First-principles data

InGaZnO4 (amorphous), Ga atom (bonded to 4 O; 2.54 Å from the defect) at an O vacancy holding two H (charge +2; as one H on metal and a hydroxyl; the missing O was bonded to 3 In and 1 Ga; nearest metals In at 2.1 Å, In at 2.2 Å, Ga at 2.3 Å, In at 2.4 Å and Ga at 3.4 Å)
functional: HSE06 on r2SCAN geometries
remark: such values missed their lab check; a learned potential made the glass; the sign means little, as η is near 1
quadrupole coupling C_Q of ⁷¹Ga: 21.8 MHz